| Formula | Symmetry | Case | Theory | Result | measured |
|---|---|---|---|---|---|
| Sb2Se2Te | R3m | Ta substituting for Sb (next to 6 Se), 1 in 14 | hybrid DFT (HSE06) | theoretical maximum gap around the Fermi energy 0.664 eV; theoretical E_LUMO − E_HOMO 0.000 eV | - |
| In3Al2As5 | I-4m2 | neutral As vacancy (next to 2 Al and 2 In), 30-atom cell | DFT (r2SCAN) | theoretical maximum gap around the Fermi energy 0.712 eV; theoretical E_LUMO − E_HOMO 0.000 eV | - |
| NaCuTiS3 | Pnma | substitutional Ni on the Cu site (Ni_Cu), 1 in 8 | HISS | theoretical maximum gap around the Fermi energy 1.387 eV; theoretical E_LUMO − E_HOMO 1.387 eV; net spin magnetization integrated over the cell 1 μ_B; maximum site-projected spin moment 0.938 μ_B | - |
| CsPbInCl6 | P312 | substitutional Sn on the In site (Sn_In), 16.7% Sn | r²SCAN+rVV10 | theoretical maximum gap around the Fermi energy 1.745 eV; theoretical E_LUMO − E_HOMO 0.515 eV | - |
| YScInN3 | C2 | substitutional Cd on the In site (Cd_In) (site 1 of 2), 1 in 6 | hybrid DFT (HSE06) | theoretical maximum gap around the Fermi energy 2.564 eV; theoretical E_LUMO − E_HOMO 0.000 eV | - |
| GeSi11 | R3 | substitutional As on the Ge site (As_Ge), 1 in 4 | vdW-DF2 | theoretical maximum gap around the Fermi energy 0.621 eV; theoretical E_LUMO − E_HOMO 0.000 eV | - |
| Cs3CdCl5 | I4/mcm | substitutional Ga on the Cd site (Ga_Cd), 1 in 4 | DFT-PBEsol | theoretical maximum gap around the Fermi energy 2.357 eV; theoretical E_LUMO − E_HOMO 0.338 eV | - |
| ordered YSc0.5In0.5N2 | Pmm2 | neutral native In interstitial (In_i), 32-atom cell | DFT (r2SCAN) | theoretical maximum gap around the Fermi energy 1.051 eV; theoretical E_LUMO − E_HOMO 0.000 eV | - |
| Mg2Ga2S5 | P-3m1 | - | r²SCAN+D3(BJ) | theoretical maximum gap around the Fermi energy 1.864 eV; theoretical E_LUMO − E_HOMO 1.864 eV | - |
| BaCaC2O6 | P21/m | S substituting for O (site 4 of 4), 1 in 24 | hybrid DFT (HSE06) | theoretical maximum gap around the Fermi energy 5.792 eV; theoretical E_LUMO − E_HOMO 5.792 eV | - |
| indium arsenate | Cmcm | neutral missing As atom (V_As), 36-atom cell | RS-DDH | theoretical maximum gap around the Fermi energy 3.075 eV; theoretical E_LUMO − E_HOMO 3.075 eV; net spin magnetization integrated over the cell 1 μ_B; maximum site-projected spin moment 0.323 μ_B | - |
| TlCdCrCl6 | P312 | - | DFT-PBEsol | theoretical maximum gap around the Fermi energy 1.581 eV; theoretical E_LUMO − E_HOMO 1.581 eV | - |
| ordered In0.8Al0.2P0.8Sb0.2 | I-4m2 | substitutional As on the P site (As_P) (next to 4 In), 1 in 12 | hybrid DFT (HSE06) | theoretical maximum gap around the Fermi energy 0.927 eV; theoretical E_LUMO − E_HOMO 0.927 eV | - |
| lithium niobite (LiNbO2) | - | substitutional Se on the O site (Se_O), 2.78% Se | DFT (r2SCAN) | theoretical maximum gap around the Fermi energy 1.789 eV; theoretical E_LUMO − E_HOMO 1.789 eV | - |
| CdI2-type tin diselenide | - | substitutional Hf on the Sn site (Hf_Sn), 11.1% Hf | HSE06+D3 | theoretical maximum gap around the Fermi energy 1.279 eV; theoretical E_LUMO − E_HOMO 1.279 eV | undoped SnSe2 (P-3m1): band gap = 1.02 eV |
| PdTl2F6 | Fm-3m | - | r²SCAN0 | theoretical maximum gap around the Fermi energy 3.991 eV; theoretical E_LUMO − E_HOMO 3.991 eV | - |